{"formula": "ErZn₅", "sg": "P6/mmm, #191", "case": "-0.5% [0001] uniaxial strain", "xc": "PBE", "computed bandgap [eV]": 0.00}